With DFT (r2SCAN), we obtain for MnNi14Cu (P4/mmm) a nearest-neighbour spacing d(Ni–Ni) of 2.45 Å, a dNN(Mn–Ni) of 2.48 Å and a dNN(Ni–Cu) of 2.48 Å.
Calculations on Ba2GeBiAs (P2_1/m, no. 11) with r2SCAN+rVV10 yield a Fermi-level DOS including spin-orbit effects of 0.15 per eV per atom.
Calculations on NiFe6Ge (C2/m, no. 12) with DFT (r2SCAN) yield a bulk modulus K of 164 GPa.
Calculations on Ga3FeLa4O12 (P-1, no. 2) with r2SCAN+U yield a maximum local spin magnetic moment μ_spin within a sphere of 3.98 Bohr magnetons.